{"compound": "gaseous V(OH)(OEt)3", "system": "name: triethoxo(hydroxo)vanadium", "method": "ωB97M-V//ωB97X-D3(BJ)", "V 3d share of the orbital emptied by vertical ionization [%]": 77, "O 2p share of the orbital emptied by vertical ionization [%]": 13, "share of the orbital emptied by vertical ionization that lies outside the free atoms' occupied shells [%]": 5, "root-mean-square radius of the orbital emptied by vertical ionization [Å]": 1.2}